Calculated properties

GGA-PBEsol gives diffusion of the pair of substitutional Al and a vacancy on Ta sites along the Σ13 (31-40) twin boundary in WC-type TaN (remark: not checked against measurements) an E_m along [0001] of 2.74 eV and an E_m along [5-720] of 4.68 eV.

r²SCAN predicts that migration of N interstitials along the (111) twin boundary in NiSi with the MnP structure (remark: not checked against measurements) has an E_m along [1-10] of 1.66 eV, a migration energy in the plane, orthogonal to [1-10] of 1.66 eV, a lowest activation energy for migration along the boundary minus that in the bulk of 0.77 eV and a migration barrier in the easiest direction minus the bulk's, plus the segregation energy of -0.33 eV.

PBEsol on r²SCAN geometries predicts that Cd migration by the interstitial mechanism in TiSi2 [Fddd] (axes a < b < c) (remark: not checked against measurements) has an E_m along [100] of 0.86 eV, a barrier to long-range 3D migration of 1.09 eV and a dissolution energy of Cd at the rate-limiting saddle point (reference: bulk cadmium) of 5.36 eV.

GGA-PBEsol gives diffusion of the pair of substitutional P and a vacancy on Al sites along the Σ3 (111)[1-10] symmetric tilt grain boundary in CsCl-type IrAl (remark: not checked against measurements) an E_m along [1-10] of 1.93 eV, an E_m along [11-2] of 1.93 eV, a lowest activation energy for migration along the boundary minus that in the bulk of -0.63 eV and a migration barrier in the easiest direction minus the bulk's, plus the segregation energy of -1.13 eV.

r²SCAN predicts that Au diffusion by exchange with a vacancy in HfC [Fm-3m, No. 225] (occupying the Hf lattice site, associated with a missing Hf atom) (remark: not checked against measurements; an upper bound; a lower path may be missing; activation energies built on it missed their lab check) has a barrier to long-range 3D migration of 4.64 eV and a highest transition-state energy among the impurity hops, referenced to the ground-state impurity–vacancy complex of 4.60 eV.

RPBE predicts that diffusion of the pair of substitutional Cl and a vacancy on Co sites in bulk fluorite CoSi2 (remark: not checked against measurements; a path might leave an antisite behind) has a migration energy (E_m) of 2.36 eV.

RPBE gives diffusion of the pair of substitutional Mo and a vacancy on Al sites along the Σ5 (210)[001] symmetric tilt grain boundary in L12 Al3Sc (remark: not checked against measurements) an E_m along [001] of 1.23 eV, an E_m along [1-20] of 1.77 eV, a lowest activation energy for migration along the boundary minus that in the bulk of -0.68 eV and a migration barrier in the easiest direction minus the bulk's, plus the segregation energy of -1.85 eV.

RPBE on r²SCAN geometries gives Re diffusion by exchange with a vacancy in Nb4N3 [I4/mmm, No. 139] (occupying the Nb lattice site, associated with a missing Nb atom) (remark: not checked against measurements; activation energies built on it missed their lab check) a migration energy in the (001) plane of 3.49 eV, an upper limit on the migration energy for diffusion in all three dimensions of 4.45 eV and a highest transition-state energy among the impurity hops, referenced to the ground-state impurity–vacancy complex of 3.49 eV.

optB86b-vdW on r²SCAN geometries predicts that Os diffusion by exchange with a vacancy in Nb2N [P-31m, No. 162] (occupying the Nb lattice site, associated with a missing Nb atom) (remark: not checked against measurements; activation energies built on it missed their lab check) has a migration energy in the (001) plane of 3.10 eV, an upper limit on the migration energy for diffusion in all three dimensions of 3.79 eV and a highest transition-state energy among the impurity hops, referenced to the ground-state impurity–vacancy complex of 2.54 eV.

r²SCAN predicts that Au_i migration in Ti2AlC [P6_3/mmc, No. 194] (remark: not checked against measurements) has a migration energy in the (001) plane of 0.31 eV, an upper limit on the migration energy for diffusion in all three dimensions of 8.89 eV and a dissolution energy of Au at the rate-limiting saddle point (reference: bulk gold) of 0.42 eV.

optB86b-vdW on r²SCAN geometries gives Fe diffusion by exchange with a vacancy in ZrN [Fm-3m, No. 225] (occupying the N lattice site, associated with a missing N atom) (remark: not checked against measurements; activation energies built on it missed their lab check) a barrier to long-range 3D migration of 2.76 eV and a highest transition-state energy among the impurity hops, referenced to the ground-state impurity–vacancy complex of 2.03 eV.

RPBE predicts that diffusion of the pair of substitutional As and a vacancy on Si sites along the (211) twin boundary in C11b MoSi2 (remark: not checked against measurements) has an E_m along [1-20] of 1.39 eV, an E_m along [21-5] of 1.39 eV and a lowest activation energy for migration along the boundary minus that in the bulk of 0.57 eV.